Simulation summary

Crystal & Symmetry & System & Theory & Result \\
\hline
Ni2Cu5Al & Pbam & - & WC & electronic density of states near the Fermi level (within about 0.4 eV) 0.341 states/eV per atom \\
La6GeTe5 & C2/m & (010) surface, 20.2 Å film & GGA-PBEsol & electronic density of states near the Fermi level (within about 0.2 eV) 0.561 states/eV per atom \\